Calculations on a 2D form of 1T-hafnium(IV) sulfide (P$\bar{3}$m1) (5-layer slab) with PBE+D3(BJ) yield an average nearest-neighbor distance ⟨d$_{NN}$⟩ of 2.542 Å, a thickness excluding van der Waals radii of 25.92 Å and an average interlayer spacing of 5.750 Å.

Measurements on CdO (Fm-3m) find a mean surface energy of 0.5 J/m² (rough surface enthalpy from heat of dissolution of powder, heat of solution calorimetry). With MACE-MPA-0 (machine-learned potential), we obtain for the (110) face of CdO (cadmium monoxide) (Fm$\bar{3}$m) (5.1 Å thick) a surface energy σ of 1.2 J m-2.

With GGA-PBE, we obtain for L12 Au$_{3}$Pt a crystal density of 18.84 g cm⁻³, an average nearest-neighbor distance ⟨d$_{NN}$⟩ of 2.904 Å, an average distance from Pt to its 12 nearest neighbors of 2.904 Å and an average distance from Au to its 12 nearest neighbors of 2.904 Å.

Calculations on a 2D form of LiPO$_{2}$H$_{2}$ (C2/m) (1 ML) with HSE06@PBE yield a calculated band gap of 6.8 eV.

Calculations on gallium replacing gold in AuPd (R$\bar{3}$m) (sublattice concentration 1/16) with LAK yield a density of states within about 0.4 eV of the Fermi energy of 0.545 states/eV per atom.

With WC, we obtain for PtRhO$_{4}$ (Cmmm) a density of states within about 0.2 eV of the Fermi energy of 0.667 states/eV per atom.

Calculations on neutral germanium on the tellurium site in alpha-germanium(II) telluride (R3m) (calculated in a cell of 32 atoms) with HSEsol yield a maximum site-projected spin moment of 0.000 Bohr magnetons.

With GGA-PBE, we obtain for Sr2TiNbO6 (P4/mmm) a V/N of 13 Å³ per atom.

With GGA-PBEsol, we obtain for the (110) zinc-blende hafnium(IV) carbide surface (F$\bar{4}$3m) (7.1 Å thick) a VBM depth below vacuum of 3.4 eV.

With GGA-PBEsol, we obtain for Na$_{3}$SbO$_{3}$ (I$\bar{4}$3m) a unit-cell parameter a of 9.485 Å.

Calculations on the (100) surface of TiMn2Sn (Ama2) (8.8 Å film) with GGA-PBEsol (remark: doubtful) yield a magnetic moment of 0.7 μB per atom.

Calculations on Li substituting for Cr in CrMn2Te3 (P-1) (1 in 4) with GGA-PBEsol yield a density of states within about 0.4 eV of the Fermi energy of 0.559 states/eV per atom, a degree of spin polarisation around E$_{F}$ of -29.34 %, a cell spin magnetic moment of 6.746 Bohr magnetons and a maximum site-projected spin moment of 3.805 Bohr magnetons.